DFT results

ordered Ba0.5Ca0.5S in P6_3/mmc was studied in MACE-MPA-0+D3(BJ) (machine-learned potential), where its ΔE_f equals -2.20 eV atom⁻¹.
Within PBEsol+SOC, Ta2Si3C4Ge in I-4m2 (remark: doubtful: it includes the strain energy of another functional's geometry) is found to have a ΔE_f of 0.27 eV atom⁻¹.
Within mBEEF, TaNi2 in Fd-3m is found to have a ΔE_f of -0.22 eV atom⁻¹.
Within r2SCAN+rVV10, SnZnSeTe in Pmn2_1 is found to have a ΔE_f of -0.38 eV atom⁻¹.